DFT results

Within PET-OMAD-S+D3(BJ) (machine-learned potential), Au3VSSe3 (R3m) is found to have a volume of 24.4 Å³/atom.

tetragonal Cu3Sb (#139) (with the lattice vectors of Ni3Sb) was studied in MS-PBEl, where its calculated band gap equals 0.00 eV.